Si, point defect Cl(Si), charge 0, spin 1/2, about C1 symmetry, nucleus: Cl with 1 Si at 2.15 Å, part of the defect, 3.02 Å from the atom with the most spin by hybrid DFT (HSE06) (remark: may be spin-contaminated) => quadrupolar coupling constant CQ of chlorine-35 -30.9 MHz, EFG asymmetry parameter η 0.34, site spin magnetisation (Voronoi-cell integration) 0.061 electrons, integrated s spin density inside the atomic PAW sphere 0.002 electrons, site-projected net spin of p character (PAW sphere) 0.027 electrons, d-projected spin magnetization within the atom's PAW sphere 0.004 electrons
2H-Se2W, nearest-neighbor Cl(Se)–H(i) pair, 2H polytype, at the measured lattice, charge -1, Cs symmetry, local vibrational mode: the 3rd highest of 3 by DFT (r2SCAN) => kinetic energy distribution (KED) fraction for the H atom in the defect 0.99, polar angle θ of the displacement relative to c (defect H) 79 degrees
β-Si3N4(0001) with a NH2 coverage of 6.0 nm⁻² and a NH coverage of 6.0 nm⁻², etch step (*N)2(*NH)Si(NH2) + HF(g) + MeOH(g) → (*N)2(*NH)SiF + CH3OH(g) + NH3(g) (HF replacing NH2, with MeOH as the proton's relay), surface area of 1.50 nm² per cell by r2SCAN+rVV10 (remark: not checked against measurements; a proton is already shared or passed in the adsorbed state; other bonds change too) => coadsorption energy of the two molecules before reaction (negative = bound) -1.49 eV
scandium substituting for zinc at the 180-degree domain wall on (21-30) in wurtzite ZnO, array of kinks spaced 2.5 cells apart on an IDB*, wall moves as the kinks move, defect of charge +1, wall area 89 Å²/defect by LDA on r2SCAN+rVV10 geometries (remark: not checked against measurements) => ΔE‡ for motion of the undefected domain wall, same area of wall 0.524 eV
AlN(0001) slab with three F adatoms per four first-layer Al atoms, surface Al atom (bonded to 3 N, and to Cl of the adsorbate; 1.8 Å below the adsorbate-free surface's top heavy atom) beside intact adsorbed AlMe2Cl, 1.00 nm⁻² coverage by r2SCAN on r2SCAN+rVV10 geometries (remark: the slab has an unscreened polarization field; at best metastable, as a reacted form is lower; a bond of the surface opens) => Bader effective charge of aluminum in the ground state 2.40 e, final-state partial charge on Al from Bader analysis, including the charge of the core hole 2.64 e
an antiparallel bilayer of GeI2 with its upper layer shifted 5/12 of the cell's long diagonal from AbC CbA stacking, sites lettered from the bottom, anions in capitals, AbC AcB is at 1/3 by r2SCAN+rVV10 (remark: not checked against measurements) => E − E(AbC AcB) 8.84 meV per unit cell, interlayer gap Δz between the interfacial atomic planes 3.506 Å, electrostatic potential difference (vacuum above minus vacuum below) 3.9 mV
gas-phase conversion of TaH2(CH3)Cl2 to TaH3Cl2 via protonolysis by H2 with release of CH4 by transition-state theory with Eckart tunneling on PW6B95-D3(BJ)//ωB97X-D3(BJ) (remark: the same calculation in ωB97M-V missed its lab check on rates) => log10 k_HPL at 100 °C (k in cm³/molecule/s) -22.2, log10 k_HPL at 200 °C (k in cm³/molecule/s) -20.1, log10 k_HPL at 300 °C (k in cm³/molecule/s) -18.7, log10 k_HPL at 400 °C (k in cm³/molecule/s) -17.7
gaseous hafnium tetrachloride (HfCl4), Cl atom (bonded to Hf; one of 4 alike), single molecule in vacuum by all-electron r2SCAN ΔSCF on r2SCAN+rVV10 geometries (remark: its lab check passed, but lacked some of these elements) => Cl 2p3/2 binding energy minus that of Cl bonded to H in gaseous HCl -1.22 eV